{"compound": "clean Si(001)-2×1, strained by −1.5% in its plane", "system": "reaction GeH4(g) → GeH3* + H* (dissociative adsorption) at the two atoms of one dimer (bare Si and bare Si), 2.29 nm² cell", "method": "transition-state theory on r2SCAN+rVV10", "remark": "this method missed its lab check on barriers", "log10 of the reaction rate per free site in s⁻¹ from the gas at 1 Torr and 400 °C": 3.1, "log10 of the reaction rate per free site in s⁻¹ from the gas at 1 Torr and 600 °C": 3.1, "log10 of the reaction rate per free site in s⁻¹ from the gas at 1 Torr and 800 °C": 3.2, "log10 of the reaction rate per free site in s⁻¹ from the gas at 1 Torr and 1000 °C": 3.2, "log10 of the rate constant in s⁻¹ from the adsorbed state at 400 °C": 9.5, "log10 of the rate constant in s⁻¹ from the adsorbed state at 600 °C": 10.1}